crystal; case; method; Mn-H distance [Å]
gaseous MnH⁻; sextet, anion of: manganese monohydride; ωB97X-D3(BJ); 1.803